Calculated properties

ωB97M-V//ωB97X-D3(BJ) gives gaseous Ru(O2CH)⁺ (cation of: (formato)ruthenium) a ground-state spin multiplicity of 3.

transition-state theory on r2SCAN+rVV10 predicts that the etch step COF2(g) → COF (on 2 Si) + F (on 1 Si) (COF2 breaking its C-F bond) on clean Si(100) surface in the p(2×2) buckled-dimer reconstruction (cell area 1.18 nm²) (remark: not checked against measurements) has a log10 of the rate constant of crossing the barrier in s⁻¹ (from the adsorbed state, 25 °C) of 5.4, a log10 of the rate constant of crossing the barrier in s⁻¹ (from the adsorbed state, 250 °C) of 8.4 and a log10 of the rate constant of crossing the barrier in s⁻¹ (from the adsorbed state, 600 °C) of 10.1.

PW6B95-D3(BJ)//ωB97X-D3(BJ) (ωB97X-V for some structures) predicts that the gas-phase silylation WOCl4 + SiH2Cl2 → WO(SiHCl2)Cl3 + HCl (remark: not checked against measurements) has an activation enthalpy at 298 K (from separated reactants, singlet path) of 134.2 kJ/mol.

scalar-relativistic r2SCAN predicts that a pair of neutral Ag and Ba atoms in vacuum (lowest-energy state found, with respect to the isolated atoms) (remark: not checked against measurements) has an interaction energy (2.4 Å apart) of -0.709 eV and an interaction energy (2.6 Å apart) of -1.376 eV.

transition-state theory on HSE06-D3(BJ)//r2SCAN+rVV10 gives the reaction O-H* + Hf(NEtMe)4 → O-Hf(NEtMe)3* + HNEtMe (Hf(NEtMe)4 = tetrakis(ethylmethylamido)hafnium) at a full inhibitor layer of trimethoxy(propyl)silane (bound by Si(nPr)(OMe)3 + H* → SiC5H13O2* + CH4O; 2.8 per nm²), less one molecule per cell, on amorphous SiO2 film surface with an areal OH density of 4.1/nm² (1.45 nm² slab cell, gas phase at 10 Pa) (remark: not checked against measurements; crowded by its periodic images; from a constrained structure, not a true saddle; one patch of a glass that a learned potential made; the slab has a lower form; with estimated vibrations) a Arrhenius activation energy of the reaction from the adsorbed state (250 °C) of 0.28 eV and a log10 of the rate constant of the reaction from the adsorbed state in s⁻¹ (250 °C) of 6.1.

RPBE//rev-vdW-DF2 predicts that Ti(NH)Cl* dissociation to Ti(NH)* + Cl* on the TiN(100) surface exposing both N and Ti (remark: this method puts whole depositions too far uphill) has a reaction energy (each species adsorbed separately) of 1.39 eV.

PBEsol (partly with r2SCAN force constants) + T-matrix and Boltzmann transport predicts that substitutional arsenic on the gallium site (As_Ga) in Ga1 N1 (charge state 0, defect concentration 1×10²⁰ cm⁻³, orientational average) (remark: the same calculation in r2SCAN missed its lab check) has a lattice thermal conductivity at 200 K of 145 W/(m K), a lattice thermal conductivity at 400 K of 80.2 W/(m K) and a lattice thermal conductivity at 600 K of 58.0 W/(m K).

transition-state theory on optB88-vdW//r2SCAN+rVV10 gives the reaction [CH3O3S]* + MoCl5 → Cl* + [CH3O3S]MoCl4* at a full inhibitor layer of methanesulfonic acid (bound by MeSO3H → CH3SO3* + ½ H2; 5.9 per nm²) on clean Mo(110) surface (1.54 nm² slab cell, gas phase at 10 Pa) (remark: not checked against measurements; each molecule is taken to wait as the bound ion; from a constrained structure, not a true saddle; includes a rearrangement of the surface; the top may be a constrained point on the way into the layer; with estimated vibrations) a log10 of the reverse rate constant in s⁻¹ (400 °C) of 12.3.

HSE06 ΔSCF on r2SCAN geometries predicts that a random atom in amorphous In-Ga mixed oxide with a molar In-to-Ga ratio of 2:1 (pristine) (remark: not checked against measurements; a learned potential made the glass) has a core-level In 3d binding-energy shift (relative to its element's mean in the defect-free film, highest of 4 sites) of -0.01 eV, a scatter (1σ) of the core-level In 3d binding-energy shift (over 4 sites) of 0.04 eV, a core-level O 1s binding-energy shift (relative to its element's mean in the defect-free film, mean over 16 sites) of 0.20 eV, a core-level O 1s binding-energy shift (relative to its element's mean in the defect-free film, lowest of 16 sites) of -0.69 eV, a core-level O 1s binding-energy shift (relative to its element's mean in the defect-free film, highest of 16 sites) of 1.05 eV and a scatter (1σ) of the core-level O 1s binding-energy shift (over 16 sites) of 0.57 eV.

r2SCAN+rVV10 predicts that SiMe3(NMe2) adsorbed on amorphous Al2O3 with 7.2 F per nm² (molecular adsorption, coverage 0.90 nm⁻²) (remark: one small patch, and a learned potential made the glass; the surface is metastable, as it has a lower form; a bond of the surface opens) has a shortest bond from adsorbate N to surface Al of 2.02 Å, a largest change in Si-N bond length on adsorption of 0.117 Å, a largest change in C-N bond length on adsorption of 0.056 Å and a largest change in Si-C bond length on adsorption of -0.024 Å.

rev-vdW-DF2 predicts that the reaction TiBr4* + H* → TiBr3* + HBr* on Al-terminated γ-TiAl(110) (remark: this method puts whole depositions too far uphill) has a reaction energy (each species adsorbed separately) of 1.98 eV.

HSE06 on r2SCAN geometries gives an In atom (neighbours O at 2.11, 2.11, 2.19, 2.21, 2.23 and 2.59 Å; nearest metal Zn at 2.94 Å; 4.19 Å from the defect) at an O vacancy (charge +1; the missing O was bonded to 2 In and 1 Ga; nearest metals In at 1.7 Å, In at 2.1 Å, Ga at 2.1 Å, Ga at 3.2 Å and Zn at 3.4 Å) in a-InGaZnO (In:Ga:Zn = 2:1:2) (remark: not checked against measurements; a learned potential made the glass; it may ionize in a larger cell; this method's Ga and In couplings were 30 to 70% too small in two measured radicals; the isotropic part lacks core polarization; this form is never the stable one in HSE06) an isotropic ¹¹⁵In hyperfine coupling of 41.2 MHz, a principal ¹¹⁵In hyperfine value (smallest in size) of 40.6 MHz, a principal ¹¹⁵In hyperfine value (middle in size) of 40.8 MHz and a principal ¹¹⁵In hyperfine value (largest in size) of 42.3 MHz.

rev-vdW-DF2 predicts that surface-bound Ir(CH3C(O)CHC(CH2)O) on the aluminum/iridium-terminated (110) facet of IrAl has a shortest bond from adsorbate Ir to surface Al of 2.27 Å, a shortest bond from adsorbate Ir to surface Ir of 2.58 Å, a shortest bond from adsorbate O to surface Al of 1.88 Å, a shortest bond from adsorbate C to surface Ir of 2.20 Å, a shortest bond from adsorbate O to surface Ir of 2.26 Å and a Ir-C bond length within the adsorbate of 2.13 Å.

RPBE ΔSCF on r2SCAN+rVV10 geometries predicts that a C atom (in C2H6N; bonded to 3 H and N; one of 2 alike) of the adsorbed product of the step SiMe3(NMe2) → SiMe3* + NMe2* on clean Cu(111) surface (1.14 nm⁻² coverage) (remark: not checked against measurements; the product may have lower forms) has a core-level C 1s binding-energy shift (relative to C bonded to 3 H and N in gaseous SiMe3(NMe2), after adding the adsorbate-free surface's work function) of -1.54 eV.

r2SCAN on r2SCAN+rVV10 geometries gives a surface Rh atom (bonded to 9 Rh, and to Cl of the adsorbate; level with the adsorbate-free surface's top heavy atom; one of 6 alike) beside reacted InCl3 (split into ClIn (on Rh) and 2 × Cl (on Rh)) on bare Rh(111) (coverage 1.01 per nm²) (remark: other products may be lower) a Bader charge of Rh (ground state) of 0.07 e, a Bader charge of Rh (with the core hole, counting its charge) of -0.05 e and a range of the initial-state Rh 3d5/2 shifts over the like atoms (highest less lowest) of 0.10 eV.

ωB97M-V//ωB97X-D3(BJ) gives the gas-phase dissociation SeH(OiPr)⁺ → Se(OiPr)⁺ + H (remark: not checked against measurements; the ion is at best metastable) a dissociation energy at 0 K of 2.89 eV.

HSE06 + Boltzmann transport with a constant mean free path predicts that Na5 Sn2 (R-3m, No. 166) (r2SCAN-relaxed structure) (remark: the same calculation in r2SCAN missed its lab check) has an apparent carrier density from the size of the mean Hall coefficient at 295 K of 0.854 ×10²² cm⁻³ and a Hall mobility at 295 K per nm of mean free path of 2.05 cm²/(V s).

r²SCAN predicts that the Σ5 (310)[001] symmetric tilt GB in CsCl-type RuAl with Cl on Al sites (areal solute density 1.18 atoms/nm²) (remark: not checked against measurements) has a segregation energy from the same sort of site in bulk RuAl (negative if bound) (most stable site) of -1.83 eV.

RPBE gives a fully strained (unrelaxed in-plane) epitaxial Rh layer on Mo(110) (remark: the same calculation in r2SCAN+rVV10 missed its lab check on wetting) an energy per atom to add monolayer 1 from the unstrained bulk metal (negative if it wets) of -0.65 eV, an energy per atom to add monolayer 2 from the unstrained bulk metal of 0.44 eV, an energy per atom to add monolayer 3 from the unstrained bulk metal of 0.17 eV, a change in surface energy from the first monolayer, against the bulk metal of -1.45 J/m², a binding energy per atom of the first monolayer against free atoms (positive if bound) of 5.63 eV and an energy per atom to bury the first monolayer under the substrate's top layer of 0.70 eV.

ωB97M-V//ωB97X-D3(BJ) predicts that gaseous AsH2I (name: iodoarsine) (remark: not checked against measurements; the ion may have a lower form) has an adiabatic ionization energy of 9.32 eV.

r2SCAN+rVV10 predicts that an I atom (bonded to Ti) of intact adsorbed TiI4 on Ru(0001), with a quarter layer of O in hcp hollows (2×2) (coverage 0.99 per nm²) (remark: partly dissociated, with a bond stretched by over 18%; at best metastable, as a reacted form is lower; a bond of the surface opens) has a bond length I-Ti of 2.64 Å and a height above the adsorbate-free surface's top heavy atom of 3.8 Å.

B2GP-PLYP-D3(BJ)//ωB97X-D3(BJ) predicts that the gas-phase dissociative ionization e⁻ + Ru(PhEt)(dmbd) → Ru(dmbd)⁺ + PhEt + 2 e⁻ (PhEt: ethylbenzene, dmbd: 2,3-dimethylbutadiene) (remark: not checked against measurements) has a thermochemical threshold energy at 0 K of 9.75 eV.

CCSD(T)//ωB97X-D3(BJ) predicts that the gas-phase dissociative electron attachment e⁻ + ZnEtF → ZnEt⁻ + F (remark: not checked against measurements) has a thermochemical threshold energy at 0 K of 4.76 eV.

PBE0-D3(BJ) on a saddle from the learned potential OrbMol-v2 gives the formation of FeH2(CO)4 from Fe(CO)4 and H2 by gas-phase oxidative addition (remark: not checked against measurements; DFT didn't confirm this saddle) a transition-state electronic energy relative to the separated reactants (triplet path) of 162.8 kJ/mol.